We ran harmonic transition-state theory on RPBE//rev-vdW-DF2 on CH<sub>3</sub>OH* → CH<sub>2</sub>OH* + H* on Ru(0001) precovered with 11.8 O/nm² (1.02 nm² cell) (remark: the barrier may be too high, as the path starts above the reactants' lowest state) and found that its log10 of the forward rate coefficient in s⁻¹ at 200 °C is 0.1, its log10 of the forward rate coefficient in s⁻¹ at 300 °C is 2.4, its log10 of the forward rate coefficient in s⁻¹ at 400 °C is 4.0, its log10 of the reverse rate constant in s⁻¹ at 300 °C, per site at unit coverages is 8.5 and its log10 of the unblocked reaction probability per gas-surface encounter at 300 °C (no blocking by the layer) is -14.9.

We ran harmonic transition-state theory on optB88-vdW//rev-vdW-DF2 on the reaction Ir(MeCp)(cod)* → Ir(MeCp)* + cod* on Ir(111) precovered with 5.0 O per nm² (1.61 nm² cell, cod: 1,5-cyclooctadiene) (remark: the same calculation in rev-vdW-DF2 missed its lab check on clean surfaces' barriers; the barrier may be too high, as the path starts above the reactants' lowest state; DFT didn't follow the whole path; may be too fast, as any rise to the separated fragments isn't counted) and found that its log10 of the forward rate coefficient in s⁻¹ at 200 °C is -9.9, its log10 of the forward rate coefficient in s⁻¹ at 300 °C is -5.8, its log10 of the forward rate coefficient in s⁻¹ at 400 °C is -2.9 and its log10 of the unblocked reaction probability per gas-surface encounter at 300 °C (no blocking by the layer) is -9.8.

When the reaction Rh(EtCp)(cod)* → Rh(cyclo[C(CHCH3)CHCHCHCH])(cod)* + H* on Rh(111) precovered with 7.6 O per nm² (1.57 nm² cell, cod: 1,5-cyclooctadiene) is calculated with harmonic transition-state theory on rev-vdW-DF2 (remark: this method missed its lab check on clean surfaces' barriers; includes a transfer of charge that depends on the cell, and is probably overstated; the layer has a lower arrangement that the search missed; the layer rearranges into a higher form than its reference, and a lower one may exist; the search may have missed a lower arrangement of the layer; may be too fast, as any rise to the separated fragments isn't counted), the log10 of the forward rate coefficient in s⁻¹ at 200 °C is 5.4, the log10 of the forward rate coefficient in s⁻¹ at 300 °C is 6.6 and the log10 of the forward rate coefficient in s⁻¹ at 400 °C is 7.4.

We ran harmonic transition-state theory on r2SCAN+rVV10//rev-vdW-DF2 on the reaction HCOOH* → CHOH* + O* on Mo(110) precovered with 7.1 CO per nm² (1.12 nm² cell) (remark: the same calculation in rev-vdW-DF2 missed its lab check on clean surfaces' barriers; the barrier may be far too high, as the top wasn't joined to the reactant; no saddle, as the path falls straight to the products) and found that its log10 of the forward rate coefficient in s⁻¹ at 200 °C is 8.5, its log10 of the forward rate coefficient in s⁻¹ at 300 °C is 9.3, its log10 of the forward rate coefficient in s⁻¹ at 400 °C is 9.9 and its log10 of the reverse rate constant in s⁻¹ at 300 °C, per site at unit coverages is -2.0.